DFT results

Within r²SCAN, YCoGe2 in Immm is found to have an unscreened plasma energy of the conduction electrons of 2.84 eV, a smallest principal Drude plasma energy ħω_p of 1.65 eV, a lowest volume plasmon energy Ep of 16.97 eV, a solar absorptivity of the opaque material of 50 %, a T_vis of a 10 nm film of 26 % and a spectral width of the indefinite-permittivity range of 0.00 eV. Within r²SCAN, Sc3PtCu2 intermetallic in P-3m1 is found to have an unscreened plasma energy of the conduction electrons of 4.22 eV, a lowest volume plasmon energy Ep of 12.93 eV, a quasi-static Q_LSPR (−ε1/ε2) at 633 nm of 0.63, a solar absorptivity of the opaque material of 40 %, a T_vis of a 10 nm film of 56 % and a spectral width of the indefinite-permittivity range of 0.00 eV. La3Rh2PtSn3 intermetallic in P-62m was studied in r²SCAN, where its unscreened plasma energy of the conduction electrons equals 2.88 eV, its smallest principal Drude plasma energy ħω_p equals 2.44 eV, its lowest volume plasmon energy Ep equals 13.40 eV, its solar absorptivity of the opaque material equals 49 %, its T_vis of a 10 nm film equals 21 % and its spectral width of the indefinite-permittivity range equals 0.00 eV. Ca2CuAl intermetallic in Amm2 was studied in r²SCAN, where its unscreened plasma energy of the conduction electrons equals 4.81 eV, its smallest principal Drude plasma energy ħω_p equals 2.97 eV, its lowest volume plasmon energy Ep equals 10.62 eV, its quasi-static Q_LSPR (−ε1/ε2) at 633 nm equals 0.95, its solar absorptivity of the opaque material equals 33 % and its T_vis of a 10 nm film equals 42 %. In7GaSn4 intermetallic in C2/m was studied in r²SCAN, where its unscreened plasma energy of the conduction electrons equals 6.22 eV, its smallest principal Drude plasma energy ħω_p equals 5.57 eV, its lowest volume plasmon energy Ep equals 11.93 eV, its quasi-static Q_LSPR (−ε1/ε2) at 633 nm equals 1.4, its solar absorptivity of the opaque material equals 16 % and its T_vis of a 10 nm film equals 15 %. Within r²SCAN, BaMgRhZn2 in P4/mmm is found to have an unscreened plasma energy of the conduction electrons of 4.27 eV, a lowest volume plasmon energy Ep of 10.21 eV, a solar absorptivity of the opaque material of 56 %, a T_vis of a 10 nm film of 38 %, a spectral width of the indefinite-permittivity range of 0.00 eV and a mean imaginary part of the interband dielectric function from 800 to 2500 nm of 6.5. Within r²SCAN, SrMg3Zn2 intermetallic in C2/m is found to have an unscreened plasma energy of the conduction electrons of 4.84 eV, a smallest principal Drude plasma energy ħω_p of 3.96 eV, a lowest volume plasmon energy Ep of 10.62 eV, a quasi-static Q_LSPR (−ε1/ε2) at 633 nm of 0.96, a solar absorptivity of the opaque material of 25 % and a T_vis of a 10 nm film of 29 %. sodium copper scandium telluride (NaCuScTe3) in P2_1/m was studied in r2SCAN+rVV10, where its unscreened plasma energy of the conduction electrons equals 2.63 eV, its smallest principal Drude plasma energy ħω_p equals 0.39 eV, its lowest volume plasmon energy Ep equals 1.38 eV, its width of the transparent region above the plasmon frequency equals 0.00 eV, its solar absorptivity of the opaque material equals 67 % and its T_vis of a 10 nm film equals 57 %. Mg5Zn3 in P63/mcm was studied in r²SCAN, where its unscreened plasma energy of the conduction electrons equals 5.15 eV, its smallest principal Drude plasma energy ħω_p equals 5.03 eV, its lowest volume plasmon energy Ep equals 11.60 eV, its quasi-static Q_LSPR (−ε1/ε2) at 633 nm equals 2.0, its solar absorptivity of the opaque material equals 14 % and its T_vis of a 10 nm film equals 18 %. InGa2 intermetallic in Cmmm was studied in r²SCAN, where its unscreened plasma energy of the conduction electrons equals 9.63 eV, its smallest principal Drude plasma energy ħω_p equals 8.96 eV, its lowest volume plasmon energy Ep equals 12.51 eV, its quasi-static Q_LSPR (−ε1/ε2) at 633 nm equals 2.5, its solar absorptivity of the opaque material equals 9 % and its T_vis of a 10 nm film equals 10 %. ScCu8In3 intermetallic in R3m was studied in r²SCAN, where its unscreened plasma energy of the conduction electrons equals 3.89 eV, its smallest principal Drude plasma energy ħω_p equals 3.61 eV, its lowest volume plasmon energy Ep equals 12.94 eV, its quasi-static Q_LSPR (−ε1/ε2) at 633 nm equals 0.54, its solar absorptivity of the opaque material equals 32 % and its T_vis of a 10 nm film equals 20 %. Within r²SCAN, Ni21InB20 in Pm-3m is found to have an unscreened plasma energy of the conduction electrons of 2.52 eV, a lowest volume plasmon energy Ep of 11.74 eV, a quasi-static Q_LSPR (−ε1/ε2) at 633 nm of 0.02, a solar absorptivity of the opaque material of 48 %, a T_vis of a 10 nm film of 34 % and a mean imaginary part of the interband dielectric function from 800 to 2500 nm of 29.